Calculated properties

Formula	Symmetry	Method	Result
PtTe2	P-3m1	rVV10	lowest optical-branch frequency at the BZ center (negative for an imaginary mode) 96.11 1/cm
AcOH	R-3m	DFT-r2SCAN	lowest optical-branch frequency at the BZ center (negative for an imaginary mode) 75.96 1/cm; average electronic part of the relative permittivity 4.043; static refractive index n(0) averaged over directions 2.011; optical anisotropy Δn (n_e − n_o) -0.004